{"compound": "a 2-atom Bi cluster on bare ZrN(100)", "system": "lowest flat-lying form", "method": "r2SCAN+rVV10", "shortest Bi-Bi distance in the cluster [angstrom]": 2.99, "shortest interatomic distance to Zr in the surface [angstrom]": 3.08, "sum of the Bader charges of the cluster atoms [e]": -1.30, "cluster-projected net spin moment, Hirshfeld scheme [Bohr magnetons]": 0.0, "cluster–support adhesion energy, E_adh (gas-phase cluster fixed in the adsorbed geometry as reference, positive for binding) [eV]": 3.77}
{"compound": "cluster of 6 Bi atoms on adsorbate-free Si(100) in the p(2×2) buckled-dimer reconstruction", "system": "energetically preferred 3D or upright adsorption geometry", "method": "r2SCAN+rVV10", "shortest Bi-Bi distance in the cluster [angstrom]": 3.00, "shortest interatomic distance to Si in the surface [angstrom]": 2.65, "sum of the Bader charges of the cluster atoms [e]": 0.16, "cluster-projected net spin moment, Hirshfeld scheme [Bohr magnetons]": 0.0, "cluster–support adhesion energy, E_adh (gas-phase cluster fixed in the adsorbed geometry as reference, positive for binding) [eV]": 9.89}